| Crystal | Symmetry | Case | Functional | Result |
|---|---|---|---|---|
| indium gallium zinc oxide InGaZnO$_4$ | P2/m | (Zn$_{Ga}$ + Va$_{O}$) complex, Ga and Zn ordered in rows, charge -1, on the O site with 2 Ga at 1.88 to 2.15 Å and 2 Zn at 1.97 Å, atom: Zn with 4 O at 2.04 to 2.21 Å, part of the defect | r²SCAN | ground-state Bader charge of Zn 1.05 e; Δq$_{Bader}$(Zn) relative to the pristine bulk -0.28 e |
| wurtzite ZnO | P63mc | Na on Zn's site next to interstitial H, charge 0 | r²SCAN | Zn Bader charge (one atom, 4.8 Å from the defect center) 1.27 e |